Simulation summary

[a dielectric-dependent hybrid + SOC] BaZr0.25Ti0.75O3–YSc0.5Lu0.5O3 heterointerface grown on BaZr0.25Ti0.75O3(001) (remark: this method failed a lab check: barrier for electrons): electron barrier from the first layer into the second = 3.622 eV
[r2SCAN+rVV10 with HSE06 band edges] tetragonal BaNb4O6(001)/cubic LiF(100) (remark: this method failed a lab check: a barrier's change between two metals on one substrate): electron barrier = 5.15 eV, hole barrier = 6.70 eV
[r2SCAN with HSE06 band edges] largely disordered Y3Mo on top of a-Al2O3 (remark: a learned potential made the glass; doubtful): hole barrier = 5.095 eV
[r2SCAN+rVV10] rhombohedral MgPSe3(0001)/monoclinic ZnSiO3(100): work of separation = 0.48 J/m², shortest distance across = 2.53 Å, interface dipole = -0.84 eV
[r2SCAN+rVV10 with HSE06 band edges] cubic NaCl(100) covered by SiO2(001) (I-42d): valence offset (film less substrate) = -2.07 eV, conduction offset (film less substrate) = -0.93 eV
[r2SCAN with hybrid band edges] a-Nb0.7Mg0.3O2.05/MoS2 monolayer heterojunction (remark: a learned potential made the glass; this method failed its lab check): electron barrier = 1.201 eV, hole barrier = 2.256 eV
[r2SCAN with HSE06 band edges] Ta3B4 on SiGe(001) (remark: this method failed its lab check): electron barrier = 0.80 eV, hole barrier = 0.23 eV
[r2SCAN+rVV10 with HSE06 band edges] cubic ErSb(100)/tetragonal InGaP2(100) [zincblende (110)] (remark: this method failed a lab check: a barrier's change between two metals on one substrate; 4f levels left out): electron barrier = 1.00 eV, hole barrier = 0.78 eV
[r2SCAN+rVV10] P63/mmc CaIn2P2(10-10) on F-43m LiAlSi(110): work of separation = 1.04 J/m², shortest distance across = 2.43 Å, interface dipole = -0.75 eV
[r2SCAN+rVV10 with HSE06 band edges] tetragonal AgInSe2(110) covered by cubic CdS(110) (remark: not checked against measurements): valence offset (film less substrate) = -0.95 eV, conduction offset (film less substrate) = 0.28 eV
[r2SCAN+rVV10] tetragonal ZnSnAs2(110)/hexagonal MoS2(0001): work of separation = 0.26 J/m², shortest distance across = 3.21 Å, interface dipole = -0.12 eV
[r2SCAN+rVV10] Fm-3m VH2(111) on Pnma Sr2Sn(100) (remark: this method failed a lab check: work of separation): work of separation = 0.78 J/m²